At the DFT-PBE level, a 2D sheet of V2O5 (divanadium pentoxide) (uniaxially strained by +3% along a shortest lattice vector, transverse dimensions unchanged) shows an avg. NN distance r_NN of 1.708 Å, a separation of the outermost nuclei along the surface normal of 4.354 Å, a minimum first-shell coordination distance d_min of V of 1.573 Å and a longest center-to-vertex distance in the V coordination polyhedron of 1.573 Å.